DFT results

| crystal | case | theory | remark | result |
|---|---|---|---|---|
| an O vacancy near the interface of SiO2 on Si(001) | 0.0 Å into the Si from interface 1, total charge 0, reaction: Si-Si + NH3 → Si-NH2 + H-Si | hybrid DFT (HSE06) | one path at one site in one model; the bonds that change differ from those named; may include a change elsewhere in the stack; not checked against measurements | initial-state energy on the reaction path, measured from the bare neutral site and isolated NH₃ -0.06 eV; ΔE_FS vs. neutral site + NH₃(g) 0.52 eV |
| O vacancy near the interface of SiO₂ on polar 4H-SiC surfaces | 5.2 Å into the amorphous SiO2 from interface 1, the Si face, (0001), of 4H-SiC against SiO2, total charge 0, reaction: Si-Si + NH3 → Si-NH2 + H-Si | RPBE | one path at one site in one model; an end point may not be fully relaxed; the path dips below its start; the reactants have a lower arrangement; not checked against measurements | initial-state energy on the reaction path, measured from the bare neutral site and isolated NH₃ 0.72 eV |
| O vacancy near the interface of SiO₂ on Si-strained Si₀.₇₅Ge₀.₂₅(001) | 5.7 Å into the amorphous SiO2 from interface 1, total charge 0, reaction: Si-Si + NH3 → Si-NH2 + H-Si | hybrid DFT (HSE06) | one path at one site in one model; an end point may not be fully relaxed; may include a change elsewhere in the stack; the path dips below its start; not checked against measurements | initial-state energy on the reaction path, measured from the bare neutral site and isolated NH₃ -0.16 eV |